Calculated properties

Compound & Symmetry & Theory & Mean atomic volume [Å³/atom] \\
\hline
Cs3PS3 & No. 160 & SevenNet-0 (machine-learned potential) & 38.0 \\
BaSrHfSe4 & Pm & MACE-MPA-0+D3(BJ) (machine-learned potential) & 31.3 \\
LaPtGe3 & No. 10 & r2SCAN & 21.0 \\
Ta2Pd4Ag3 & No. 12 & PET-OMAD-S (machine-learned potential) & 15.6 \\